Calculated properties

Compound, System, Functional, Remark, Migration activation energy Em of interstitial(cy) Sn parallel to [-101] [eV], Migration activation energy Em of interstitial(cy) Sn parallel to [1-21] [eV]
tin interfacial diffusion at the coincidence-lattice interface of Cu(111) against Si3N4(0001) in its β phase, "9:1 supercell match, relative rotation 0°, with the strain (-0.3% and -0.3%) applied to Si3N4", GGA-PBEsol, the same calculation in r2SCAN missed its lab check; an idealized interface; may depend on the cell's width, 2.39, 2.39